{"formula": "bixbyite indium oxide", "sg": "Ia-3", "case": "Se_O center, in the q = +2 charge state", "xc": "r2SCAN", "remark": "such values missed their lab check, which had only other elements", "initial-state In 3d core-level binding energy shift relative to the pristine crystal for an atom 2.4 Å from the defect center [eV]": 1.27, "initial-state ΔEB(In 3d), defective minus perfect crystal, for a single atom 2.7 Å from the defect centre (lower signed value of 2 site types there) [eV]": 0.90, "initial-state chemical shift of the indium 3d binding energy, referenced to the perfect lattice, for the atom with the higher value of 2 distinct kinds lying 2.7 Å from the centre of the defect [eV]": 0.98, "initial-state In 3d core-level binding energy shift relative to the pristine crystal for an atom 3.2 Å from the defect center [eV]": 1.10, "initial-state In 3d core-level binding energy shift relative to the pristine crystal for an atom 3.3 Å from the defect center [eV]": 0.78, "initial-state In 3d core-level binding energy shift relative to the pristine crystal for an atom 3.4 Å from the defect center [eV]": 0.70}
{"formula": "IGZO (InGaZnO4)", "sg": "P2/m", "case": "V_O–V_In pair, Ga and Zn arranged in rows, -1 charge state, on the O site bonded to 1 Zn at 1.98 Å and 3 In at 2.15–2.17 Å and the In site bonded to 6 O at 2.15–2.21 Å", "xc": "r2SCAN", "remark": "such values missed their lab check, which had only other elements", "mean initial-state In 3d binding energy shift of 2 atoms at 2.7 Å from the defect centre, relative to the pristine crystal [eV]": 0.15, "initial-state Zn 2p core-level binding energy shift relative to the pristine crystal for an atom 2.9 Å from the defect center [eV]": 0.48, "mean initial-state In 3d binding energy shift of 2 atoms at 3.4 Å from the defect centre, relative to the pristine crystal [eV]": -0.59, "mean initial-state In 3d binding energy shift of 2 atoms at 4.1 Å from the defect centre, relative to the pristine crystal [eV]": -0.82}
{"formula": "zinc-blende indium phosphide", "case": "S_P center, in the q = +1 charge state", "xc": "r2SCAN", "remark": "such values missed their lab check, which had only other elements; one k-point can split like atoms by about 0.3 eV", "mean initial-state In 3d binding energy shift of 3 atoms at 2.6 Å from the defect centre, relative to the pristine crystal [eV]": 0.65, "initial-state In 3d core-level binding energy shift relative to the pristine crystal for an atom 2.7 Å from the defect center [eV]": 0.64, "mean initial-state P 2p binding energy shift of 11 atoms at 4.2 Å from the defect centre, relative to the pristine crystal [eV]": 0.28}